Calculated properties

| compound | space group | case | theory | remark | result |
|---|---|---|---|---|---|
| bare Ru(0001) surface | - | reaction HfCpCl3 → C5H4Cl3Hf* + H* (by C-H scission; HfCpCl3 = trichloro(cyclopentadienyl)hafnium) at a full inhibitor layer of aniline (bound by aniline → C6H6N* + ½ H2; 1.9 per nm²), slab cell with a surface area of 1.57 nm² | r2SCAN+rVV10 | - | Bader charge of the reacting Ru atom at the transition state 0.09 e; Bader charge of the reacting C atom at the transition state -0.29 e; Bader charge of the reacting H atom at the transition state 0.01 e |
| monoclinic HfO₂ | - | C substitutional on O (C_O), charge +1, spin 1/2, on the O site with 3 Hf at a mean 2.08 Å, about C1 symmetry, nucleus: Hf with 7 O at 2.04 to 2.24 Å, 3.14 Å from the atom with the most spin | HSE06 | the isotropic part lacks core polarization | isotropic ¹⁷⁷Hf hyperfine coupling a 25.8 MHz; axial ¹⁷⁷Hf hyperfine coupling b (A∥ = a + 2b) 1.73 MHz |
| Mg(CF₃)Cl → Mg(CF₃) + Cl (gas phase) | - | - | CCSD(T)//ωB97X-D3(BJ) | not checked against measurements | bond dissociation energy at 0 K 4.75 eV |
| gaseous Co(MeCp) | - | name: (methylcyclopentadienyl)cobalt | r2SCAN-D4//ωB97X-D3(BJ) | not checked against measurements | vertical electron affinity 0.96 eV; adiabatic electron affinity 0.98 eV; anion vertical detachment energy 1.09 eV |
| gas-phase dissociation nBuOH → nBu + OH | - | parent molecule: 1-butanol | B2GP-PLYP-D3(BJ)//ωB97X-D3(BJ) | not checked against measurements | bond dissociation energy at 0 K 3.88 eV |
| AlN | - | directionally averaged | r2SCAN + Boltzmann transport (3- and 4-phonon and isotope scattering) | only informally compared with measurements | lattice thermal conductivity at 300 K (free paths limited by boundaries to 20 nm) 36.8 W/(m K); lattice thermal conductivity at 300 K (free paths limited by boundaries to 100 nm) 103 W/(m K); lattice thermal conductivity at 300 K (free paths limited by boundaries to 1000 nm) 227 W/(m K) |
| loss of one Br atom from adsorbed TaBr₄ to the surface, forming TaBr₃* and Br*, on Si-terminated TaSi₂(101̄2) | - | - | optB88-vdW//rev-vdW-DF2 | this method puts whole depositions too far uphill; the surface itself rearranges | reaction energy (each species adsorbed separately) -0.59 eV |
| bixbyite In₂O₃ | Ia3̄ | Y substitutional on In (Y_In), charge +1, spin 1/2, on the In site with 6 O at a mean 2.19 Å, about C2 symmetry, nucleus: In with 6 O at 2.12 to 2.23 Å, 4.96 Å from the atom with the most spin, mean of 2 alike | HSE06 | the isotropic part lacks core polarization | isotropic ¹¹⁵In hyperfine coupling a -15.1 MHz; axial ¹¹⁵In hyperfine coupling b (A∥ = a + 2b) 0.49 MHz |
| untwisted (0°) bilayer InSe under in-plane interlayer translation from AbbA BccB to AbbA CaaC | - | biaxial strain of +2%, stacking sequence read from the bottom up, capital letters denote anions | HSE06-D3(BJ) on r2SCAN+rVV10 geometries | not checked against measurements | change in the electrostatic potential step (vacuum above minus below) -23.7 mV; switchable 2D polarization (half the magnitude of the change in the vertical dipole per area) 0.105 pC/m |
| tetragonal perovskite PbTiO₃ | - | Al substitutional on Pb (Al_Pb) | r2SCAN | - | unpaired electrons (charge +1) 0.0; unpaired electrons (charge 0) 1 |
| gas-phase reaction VO(OiPr)3 + H2O → VO(OH)(OiPr)2 + iPrOH | - | - | ωB97M-V//PBE0-D3(BJ) | not checked against measurements | reaction enthalpy at 298 K 17.4 kJ/mol; Gibbs energy of reaction at 298 K and 1 bar 3 kJ/mol; Gibbs energy of reaction at 500 K and 1 bar -9 kJ/mol; Gibbs energy of reaction at 700 K and 1 bar -21 kJ/mol |
| Mo(110)-(2×1) with 0.5 ML of O in threefold hollow sites | - | C atom (in C2H5S; bonded to 3 H and C) of reacted EtSH (split into C2H5S (on Mo) and H (on Mo)), surface coverage 0.89 nm⁻² | RPBE ΔSCF on r2SCAN+rVV10 geometries | not checked against measurements; other products may be lower; the hole is probably overscreened in this small cell | core-level C 1s binding-energy shift (relative to C bonded to 3 H and C in gaseous EtSH, after adding the adsorbate-free surface's work function) -0.91 eV |
| pristine W(110) | - | surface W atom (bonded to 10 W, and to Si of the adsorbate; 0.1 Å above the adsorbate-free surface's top heavy atom) beside reacted SiH2I2 (split into SiH2 (on W) and 2 × I (on W)), surface coverage 0.88 nm⁻² | PBEsol ΔSCF on r2SCAN+rVV10 geometries | its lab check passed, but had no case like this; other products may be lower | core-level W 4f7/2 binding energy (from the Fermi level, calibrated to one measured line) 31.17 eV; core-level W 4f7/2 binding-energy shift (relative to the substrate's own line) -0.22 eV |
| the reaction BHOC(CH3)(CHC(CH3)(O))* → acac* + BH* on Co(0001) | - | acac: acetylacetonate | rev-vdW-DF2 | this method missed its lab check | activation barrier from the adsorbed reactant 1.13 eV |
| InGaZnO₄ in the amorphous phase | - | In atom (bonded to 5 O; 3.42 Å from the defect) at an O vacancy (charge +2; the missing O was bonded to 1 In, 1 Ga and 1 Zn; nearest metals Zn at 2.3 Å, In at 2.6 Å, Ga at 2.7 Å, Zn at 3.2 Å and In at 3.4 Å) | LAK on r2SCAN geometries | such values missed their lab check, which had only other elements; a learned potential made the glass | quadrupole coupling C_Q of ¹¹⁵In 237 MHz |
| gaseous PO | - | name: phosphorus monoxide | ωB97M-V without VV10//ωB97X-D3(BJ) | not checked against measurements | mean static electronic polarizability 4.10 Å³ |